Computed values

4H-carborundum in P6$_{3}$mc, gold interstitial ($\mathrm{Au_{i}}$), 4H polytype, charge +2, spin 1/2, about Cs symmetry, nucleus: Si with 4 C at 1.84 to 1.89 Å, 1.84 Å from the atom with the most spin, mean of 2 alike by r²SCAN on HSE06 geometries (remark: the isotropic part lacks core polarization) → ²⁹Si isotropic hyperfine coupling constant 21.1 MHz, silicon-29 dipolar hyperfine coupling constant (A∥ − A$_{iso}$)/2 0.44 MHz
structurally amorphous Ru$_{36}$Si$_{24}$N$_{40}$, melt-quenched by GGA-PBEsol (remark: some light atoms bonded to each other; its elements have begun to separate, so it may depend on the cell's size; not fully relaxed; a learned potential made the glass) → density d 6.71 g/cm3
bare monoclinic ZrO2(001), ordered monolayer of the alcohol C18H38O (R-OH → RO* + H*, R = octadecyl, H* on a surface anion) by rev-vdW-DF2 (remark: not checked against measurements; the surface may rebuild to a lower form; a small difference, which magnifies errors) → reaction energy per additional molecule as coverage goes from 2.48 to 3.73 nm⁻² (negative if favourable) -3.4 eV
amorphous In-Ga mixed oxide with a molar In-to-Ga ratio of 3:1, O atom (of a hydroxyl; neighbours Ga at 2.05 Å (which has 6 O), In at 2.15 Å (6 O); H at 0.973 Å; 0.97 Å from the defect) at interstitial H (charge +1; as a hydroxyl; nearest metals Ga at 2.2 Å, In at 2.6 Å, In at 3.0 Å, Ga at 3.1 Å and In at 3.2 Å) by LAK with a full core hole on r²SCAN geometries (remark: such values missed their lab check; a learned potential made the glass) → shift in the O K-edge absorption threshold with respect to the same atom without the defect 2.23 eV, ΔE$_{centroid}$ (O K-edge XAS, relative to the same atom without the defect) 0.98 eV
the reaction HCOOH* → HCO* + OH* on Rh(211) precovered with 1.7 acac per nm², 1.78 nm² cell, acac: acetylacetonate by RPBE//rev-vdW-DF2 (remark: the clean surface's cell may differ in width) → change in transition-state energy from the clean surface, with both energies relative to the gas -0.03 eV
zinc-blende gallium monophosphide, gallium vacancy next to tellurium at the phosphorus position (VGa–TeP), charge -1, spin 1/2, about Cs symmetry, nucleus: Te with 3 Ga at 2.60 to 2.63 Å, part of the defect, 3.59 Å from the atom with the most spin by r²SCAN on HSE06 geometries (remark: rough, as it's sensitive to the k-mesh; the isotropic part lacks core polarization; in a test radical the isotropic part was over 25% off the all-electron value) → ¹²⁵Te isotropic hyperfine parameter a -73.1 MHz, anisotropic ¹²⁵Te hyperfine constant b (A∥ = a + 2b) -12.3 MHz
InGaZnO4 in P2/m, Mg on Zn's site next to N on O's site, with its cations ordered, on the O site with 2 Ga + 2 Zn neighbours at a mean 1.99 Å, net spin 1 μB at charge +2 and 0 μB at charge +1, in a metastable form at charge +1 by r²SCAN (remark: one charge is never the lowest (negative U); the pair isn't bound at some charges; this method missed its lab check) → (1+/2+) defect level above the top of the valence band 0.51 eV, (1+/2+) defect level below the bottom of the conduction band 1.28 eV
bare β-Si3N4(0001), O atom (in OH; bonded to H, and to Si of the surface; donating an H bond to N; one of 2 alike) of reacted H2O2 (split into 2 × OH (on Si)), coverage 0.67 per nm² by PBEsol ΔSCF on r²SCAN+rVV10 geometries (remark: not checked against measurements; the surface is metastable, as it has a lower form; other products may be lower) → O 1s core-level shift with respect to O bound to H and another O in gaseous H$_{2}$O$_{2}$ -4.72 eV